First-principles data

With PBE+D3(BJ), we obtain for WS₂ in P6₃/mmc (-1% (0001) biaxial strain) an a-axis length of 3.122 angstrom, a c of 12.17 angstrom, a volumetric mass density of 8.015 g/cm3, a nearest-neighbor distance averaged over all atoms of 2.401 angstrom, a shortest S–neighbor distance in the first coordination shell of 2.401 angstrom and a largest S–ligand distance in the first coordination shell of 2.401 angstrom. As measured, unstrained WS2 (molybdenite, P63/mmc) has a density of 7.7325 g/cm³ (299 K, X-ray diffraction). As measured, unstrained WS2 (tungstenite, P63/mmc) has a = 3.18 Å. With DFT (PBE), we obtain for frohbergite (FeTe₂) (ε_[010] = -2%, uniaxial) an a-axis length of 5.283 angstrom, a lattice constant b of 6.132 angstrom, a c of 3.902 angstrom, a volumetric mass density of 8.172 g/cm3, a nearest-neighbor distance averaged over all atoms of 2.526 angstrom and a shortest Te–neighbor distance in the first coordination shell of 2.526 angstrom. Experimentally, FeTe2 (ε, oP6, Pnnm) has a = 5.26 Å (on the paper's own axes). Experimentally, unstrained FeTe2 (marcasite, Pnnm) has a density of 8.07 g/cm³ (from X-ray cell). With DFT (PBEsol), we obtain for AlMoC in P31m a density of states within about 0.2 eV of the Fermi energy of 0.651 states/eV per atom. Calculations on NiCo₂Cu in I4/mmm with EAM (force field) (remark: without LO-TO splitting) yield a highest-frequency Γ mode without LO–TO splitting of 310 1/cm.